Computed values

rev-vdW-DF2//r2SCAN+rVV10 gives the etch step *MoO2 + *O → MoO3(g) (the Mo is an adatom, and takes O from the terrace) on Mo(110) with 8.0 O/nm² on the terrace (in-plane supercell area: 1.12 nm2) (remark: not checked against measurements) a reaction energy (to the separated products) of 5.12 eV, a reaction energy (to the adsorbed products, before desorption) of 0.35 eV, a desorption energy of the gaseous product of 4.77 eV, a reaction energy (to the adsorbed product in its lowest form found) of 0.02 eV and a desorption energy of the gaseous product (from its lowest adsorbed form found) of 5.10 eV.